Computed values

- Ga₂BP₃ (P3m1), +2.4% uniaxial strain parallel to [0001]: GW (G0W0 from HSE06) calculated direct band gap 2.049 eV